DFT results

r2SCAN+U predicts that the (100) face of barium titanium oxide Ba2Ti6O13 in C2/m (terminated by a half layer of O over Ba) has a magnetic moment within the atomic spheres of the uppermost Ti atoms of 0.01 μ_B. r2SCAN+U gives the (10-12) face of cobalt titanium tungsten oxide CoTiWO6 in P-31c (terminated by 2 O over 2 O and TiW) a magnetic moment within the atomic spheres of the uppermost Co atoms of 2.58 μ_B. r²SCAN gives the (010) surface of La2ScCrS6 in P21/c (ending in S over S and La) a magnetic moment within the atomic spheres of the uppermost Cr atoms of 2.61 μ_B. r²SCAN predicts that the (100) surface of Sc3CoC4 in Immm (ending in Sc3CoC4 over Sc3CoC4) has a magnetic moment within the atomic spheres of the uppermost Co atoms of 1.24 μ_B.